1. orthorhombic ZrTaW2Si8 (C222): DFT (PBEsol) density of states N(E) averaged over approximately E_F ± 0.4 eV 0.340 states/eV per atom, Voigt–Reuss–Hill shear modulus 112.8 GPa, E_Hill 280.9 GPa, highest Γ-point phonon frequency of the simulation cell 440.5 cm⁻¹, alloy formation enthalpy from the F222 parent compounds ZrWSi4 and TaWSi4 1.529 meV per atom
2. cubic Cu3Ni (Pm-3m): LAK (remark: doubtful) density of states N(E) averaged over approximately E_F ± 0.4 eV 0.541 states/eV per atom
3. WVS4 (P-6m2), Cr substituting for W, 1 in 4: vdW-DF-cx density of states N(E) averaged over approximately E_F ± 0.4 eV 0.336 states/eV per atom, DOS spin polarization near E_F -13.23 %, net spin magnetic moment per cell 2.378 μ_B, maximum spin magnetic moment on a single atom 0.610 μ_B
4. rock salt hafnium mononitride (Fm-3m), neutral hafnium vacancy, 32 atoms per supercell: DFT (PBEsol) density of states N(E) averaged over approximately E_F ± 0.4 eV 0.285 states/eV per atom
5. In (Im-3m): DFT (PBEsol) (remark: doubtful) density of states N(E) averaged over approximately E_F ± 0.4 eV 0.531 states/eV per atom
6. orthorhombic Mg5Al3 (Amm2), zinc incorporated on the aluminum sublattice (site 2 of 3), 1/24 substitution: r2SCAN meta-GGA density of states N(E) averaged over approximately E_F ± 0.4 eV 0.403 states/eV per atom
7. trigonal NbMoN2 (P-3m1), tungsten incorporated on the molybdenum sublattice, 1/8 substitution: DFT (PBEsol) density of states N(E) averaged over approximately E_F ± 0.4 eV 0.441 states/eV per atom
8. TaHf5CN5 (P3m1): r2SCAN+D3(BJ)-ATM density of states N(E) averaged over approximately E_F ± 0.4 eV 0.269 states/eV per atom
9. tetragonal Ti3Pd5 (P4/mmm), indium incorporated on the palladium sublattice (next to 5 Pd and 5 Ti), 1/20 substitution: r2SCAN meta-GGA density of states N(E) averaged over approximately E_F ± 0.4 eV 0.695 states/eV per atom
10. epsilon-Ag3Sn (Pmmn), neutral Ag-on-Sn antisite, 32-atom cell: DFT (PBEsol) density of states N(E) averaged over approximately E_F ± 0.4 eV 0.280 states/eV per atom
11. cubic Ta5AuS (F-43m), tellurium incorporated on the sulfur sublattice, 1/4 substitution: DFT (PBE) density of states N(E) averaged over approximately E_F ± 0.4 eV 0.581 states/eV per atom
12. rhombohedral PdAu (R-3m), nickel incorporated on the palladium sublattice, biaxially strained by +1% in the (0001) plane ({111} in cubic notation), substituted fraction 1/16: DFT (PBEsol) (remark: doubtful) density of states N(E) averaged over approximately E_F ± 0.4 eV 0.704 states/eV per atom, DOS spin polarization near E_F -10.01 %
13. monoclinic ordered Ta0.5Nb0.5Al3 (C2/m), neutral tantalum on the aluminum site (next to 8 Al, 3 Nb and 1 Ta), 24 atoms per supercell: DFT (PBE) density of states N(E) averaged over approximately E_F ± 0.4 eV 0.310 states/eV per atom
14. orthorhombic Ta2NbGe6 (C222), tungsten incorporated on the tantalum sublattice, 1/8 substitution: DFT-LDA density of states N(E) averaged over approximately E_F ± 0.4 eV 0.353 states/eV per atom
15. hexagonal NbMoSe4 (P-6m2), chlorine incorporated on the selenium sublattice (next to 3 Nb), 1/16 substitution: DFT (PBE) density of states N(E) averaged over approximately E_F ± 0.4 eV 0.293 states/eV per atom
16. tetragonal Zr2CN (P4/mmm): DFT (PBEsol) density of states N(E) averaged over approximately E_F ± 0.4 eV 0.248 states/eV per atom, alloy formation enthalpy from the Fm-3m parent compounds ZrN and ZrC -45.56 meV per atom